DFT results

At the HSE06 level, CdZn₃Ge₂O₈ in R-3m (in the unit cell of CdZn₃Sn₂O₈) shows a calculated bandgap of 2.30 eV.
According to HSE06, ScTiO in P4/nmm has a calculated bandgap of 0.00 eV.
According to PBEsol, RbHI₂ in I4/mcm has a calculated bandgap of 3.79 eV.
According to PBEsol+DMFT, TiV₃ in P4/nmm has a calculated bandgap of 0.00 eV.
At the HSE06 level, Y₂IrNi₃ in R-3m shows a calculated bandgap of 0.00 eV.
According to PBEsol, K₂AgSbO₄ in I-4 has a calculated bandgap of 0.64 eV.
According to TASK, Ga₂AlSb₃ in P6₃mc has a calculated bandgap of 0.94 eV.
According to r²SCAN, In₃As₂N in Cmc2₁ (remark: doubtful: the gap is so narrow that the bands may be crossed or inverted) has a calculated bandgap of 0.05 eV.
At the HSE06 level, HfZr₄TiN₆ in P4mm shows a calculated bandgap of 0.00 eV.
At the PBEsol level, Ga₅N₂P₂Sb in R3m shows a calculated bandgap of 0.00 eV.
At the HSE06 level, YAuS₂ in P2/m shows a calculated bandgap of 1.77 eV.
At the HISS level, TlInS in Cmcm (in the unit cell of KInS) shows a calculated bandgap of 0.00 eV.